{"compound": "AlGaInAs₃", "space_group": "P6₃mc", "method": "DFT-PBEsol", "lowest zone-center optical phonon frequency (negative if imaginary) [cm-1]": 30.04}
{"compound": "Mo₄Ta₂CN₅", "space_group": "P3m1", "method": "PET-OMat-S (machine-learned potential)", "lowest zone-center optical phonon frequency (negative if imaginary) [cm-1]": 76.86}
{"compound": "Al₆P₅As", "space_group": "C222", "method": "GFN1-xTB (tight binding)", "lowest zone-center optical phonon frequency (negative if imaginary) [cm-1]": 93.57}
{"compound": "Cu₂SrP₂O₆", "space_group": "I4/mcm", "method": "MACE-MPA-0 (machine-learned potential)", "lowest zone-center optical phonon frequency (negative if imaginary) [cm-1]": -636.0}
{"compound": "In2GaAlAs4", "space_group": "Pmm2", "method": "DFT-PBEsol", "lowest zone-center optical phonon frequency (negative if imaginary) [cm-1]": 53.01}
{"compound": "ordered Mg₀.₅Hg₀.₅Se", "space_group": "P3m1", "system": "-2.25% [11̄00] uniaxial strain", "method": "DFT-PBEsol", "lowest zone-center optical phonon frequency (negative if imaginary) [cm-1]": 30.54}
{"compound": "Ag₃Zn", "space_group": "Pm3̄m", "method": "CHGNet 0.3.0 (machine-learned potential)", "lowest zone-center optical phonon frequency (negative if imaginary) [cm-1]": 78.94}
{"compound": "hexagonal TaB₂", "method": "DFT-PBEsol", "lowest zone-center optical phonon frequency (negative if imaginary) [cm-1]": 411.4}
{"compound": "Na₂KCl₃", "space_group": "Immm", "method": "DFT-PBEsol", "lowest zone-center optical phonon frequency (negative if imaginary) [cm-1]": 70.43}
{"compound": "Mn₃Pt", "space_group": "Pm3̄m", "method": "DFT-PBE", "remark": "not the ground state", "lowest zone-center optical phonon frequency (negative if imaginary) [cm-1]": 118.2}
{"compound": "2H-AlP", "system": "+2% [11̄00] uniaxial strain", "method": "DFT-PBEsol", "lowest zone-center optical phonon frequency (negative if imaginary) [cm-1]": 98.66, "average high-frequency dielectric constant": 8.410, "long-wavelength index of refraction (isotropic average)": 2.900, "experiment": "unstrained AlP (F-43m): refractive index 2.97 (at the band gap energy); unstrained AlP (sphalerite, F-43m): electronic permittivity 7.5 (derived from refractive index measurements)"}
{"compound": "MgCaSrBaGe₂O₈", "space_group": "P3m1", "method": "rigid-ion Morse (force field)", "lowest zone-center optical phonon frequency (negative if imaginary) [cm-1]": -166.6}
{"compound": "trigonal Se", "space_group": "P3221", "system": "+1.6% biaxial strain in the (0001) plane", "method": "PBE+D3(BJ)", "lowest zone-center optical phonon frequency (negative if imaginary) [cm-1]": 121.5}
{"compound": "ordered InSe₀.₅S₀.₅", "space_group": "R3m", "method": "DFT (LDA)", "lowest zone-center optical phonon frequency (negative if imaginary) [cm-1]": 42.85}
{"compound": "C11b Pd₂Hf", "system": "(001) plane strained biaxially by +2.4%, remaining dimensions unchanged", "method": "PET-OMAD-S (machine-learned potential)", "lowest zone-center optical phonon frequency (negative if imaginary) [cm-1]": 115.2}
{"compound": "AlFeBi₂O₆", "space_group": "R3", "method": "DFT-PBEsol", "lowest zone-center optical phonon frequency (negative if imaginary) [cm-1]": 87.38}
{"compound": "Sn2GeSi", "space_group": "R3m", "method": "GFN1-xTB (tight binding)", "lowest zone-center optical phonon frequency (negative if imaginary) [cm-1]": 36.66}
{"compound": "ordered Sn₀.₅Si₀.₅C", "space_group": "P3m1", "method": "DFT-r2SCAN", "lowest zone-center optical phonon frequency (negative if imaginary) [cm-1]": 175.8, "average high-frequency dielectric constant": 7.756, "long-wavelength index of refraction (isotropic average)": 2.785, "double refraction (ne − no)": 0.142}
{"compound": "ordered K₀.₅Li₀.₅BiO₃", "space_group": "R32", "system": "at the lattice parameters of KLiNb₂O₆", "method": "SevenNet-l3i5 (machine-learned potential)", "lowest zone-center optical phonon frequency (negative if imaginary) [cm-1]": -200.4}
{"compound": "Hf₂CN", "space_group": "P4/mmm", "system": "-1.6% (001) biaxial strain", "method": "DFT-PBE", "lowest zone-center optical phonon frequency (negative if imaginary) [cm-1]": 157.1}
{"compound": "BN", "system": "2D form, uniaxial strain of +2.4% parallel to the shortest primitive vector, no Poisson relaxation", "method": "non-SCC DFTB+LJ (tight binding)", "lowest zone-center optical phonon frequency (negative if imaginary) [cm-1]": 709.5}
{"compound": "BiAg₂Au", "space_group": "P6̄m2", "method": "DFT-PBEsol", "lowest zone-center optical phonon frequency (negative if imaginary) [cm-1]": 31.39}
{"compound": "Mn3Fe3Si2", "space_group": "P-6m2", "method": "PET-OMat-S (machine-learned potential)", "lowest zone-center optical phonon frequency (negative if imaginary) [cm-1]": 127.8}
{"compound": "AlInZn₃O₆", "space_group": "R3m", "system": "-1% [0001] uniaxial strain", "method": "DFT-r2SCAN", "lowest zone-center optical phonon frequency (negative if imaginary) [cm-1]": 54.47}